Calculated properties

AsSbSeTe₂ [No. 160]
functional: LDA
bulk modulus: 42 GPa

B11 TiAg [P4/nmm], +1.6% biaxial strain in the (110) plane
functional: r2SCAN
lattice constant a: 2.893 Å
lattice constant c: 8.279 Å
density: 7.472 g/cm³
mean distance to the nearest neighbour: 2.831 Å
shortest distance from Ag to its first shell of neighbours: 2.893 Å
longest distance from Ag to its first shell of neighbours: 2.979 Å
expt.: unstrained TiAg (tP4, P4/nmm): a = 4.11 Å

ordered In₀.₅Ga₀.₅P [No. 156], biaxial ε∥ = +1.6%, (0001) plane
functional: HSE06@PBE
calculated smallest direct gap: 1.012 eV
expt.: unstrained In0.5Ga0.5P (alloy, F-43m): band gap = 1.9 eV (298 K, direct, random alloy (disordered Ga/In))

InGa₂Al₃N₆ [No. 8], at a pressure of 16 GPa
functional: HSE06@PBE
calculated band gap: 3.6 eV